formula  symmetry  case  functional  remark  result
Hf3SiN  -  film with its surfaces parallel to the (110) planes, about 10 Å thick, orientation given in the ordered crystal's axes, with zirconium in place of the outermost hafnium  HSE06  -  electron work function 3.49 eV
Ti4MnIr  -  film with its surfaces parallel to the (110) planes, ~8 Å thick, outermost Ir replaced by Co  PBEsol  -  average nearest-neighbour interatomic distance 2.445 Å; vertical height h between the lowest and highest atoms 6.406 Å; nearest-neighbor distance between a substituted site and the rest of the film 2.415 Å
(110)-oriented ZrNH surface  #216  7.0-Å-thick slab  PBEsol  -  EA 2.79 eV
(0001)-oriented Ni3Cu2Al surface  #164  18.5-Å-thick slab  BEEF-vdW  -  density of states within about 0.2 eV of the Fermi energy 0.822 states/eV per atom
Ag3Sn4  #2  Zn_Ag defect (10-fold site), on 1 of 15 sublattice sites  r2SCAN  -  a-axis lattice constant 4.435 Å; b-axis length 5.862 Å; cell length c 6.993 Å; average nearest-neighbor distance at the 10-coordinate dopant site 2.930 Å; atomic volume change ΔΩ/Ω0 -0.237 %
Mg2IrSi2  #127  neutral Si_Mg defect, 40-atom supercell, referenced to the pure elements  r2SCAN  doubtful: it includes the strain energy of another functional's geometry  formation energy 1.31 eV
(001)-oriented RhPt3In surface  #63  7.9-Å-thick slab  HSE06  -  theoretical band gap Eg 0.00 eV
(110)-oriented ordered MgS0.5Te0.5 surface  #122  4.3-Å-thick slab  HSE06  -  EA 2.79 eV
thortveitite-type Sc2Ge2O7  -  Li_Ge defect, on 1 of 6 sublattice sites  HSE06  -  theoretical widest band gap in the vicinity of the Fermi level 3.139 eV; theoretical highest occupied to lowest unoccupied eigenvalue gap 2.510 eV; total magnetic moment per cell 3 μB; largest local magnetic moment (spin contribution) 0.832 μB
Ca4Zn2Cd2As3P  #6  -  MACE-MPA-0 (machine-learned potential)  -  V/N 24.5 Å³ per atom
BaCaZn2Ga2  #164  Al_Ga defect, on 1 of 8 sublattice sites  vdW-DF-cx  doubtful: it includes the strain energy of another functional's geometry  substitution energy E_sub 0.46 eV
ScAg2In4  #123  -  LDA  -  density of states within about 0.4 eV of the Fermi energy 0.378 states/eV per atom
(100)-oriented HfMoGe surface  #62  3.5-Å-thick slab  PBEsol  -  surface energy 2.66 J/m2
Mn2Rh3Ge  #164  neutral Rh_Ge defect, supercell of 36 atoms  PBEsol  -  mean radial displacement of the defect's first coordination shell (positive outward) 0.103 Å; maximum change in position of a host atom 0.110 Å
Ga4BAs5  R3m  -  r2SCAN  -  a-axis lattice constant 3.894 Å; cell length c 47.87 Å
CaCuP2  -  film with its surfaces parallel to the (100) planes, about 10 Å thick, orientation given in the ordered crystal's axes, with yttrium in place of the outermost calcium  HSE06  -  theoretical band gap Eg 0.00 eV